Calculated properties

Ba$_{2}$LaBiO$_{6}$ in Fm$\bar{3}$m, #225 by vdW-DF2 (remark: without LO-TO splitting) → highest Γ-point phonon frequency 628 cm^-1